{"compound": "trigonal Hf₃Ta₂Se₈Te₂", "space_group": "P3m1, no. 156", "method": "PBE+D3(BJ)", "ΔH_f [eV/atom]": -1.0}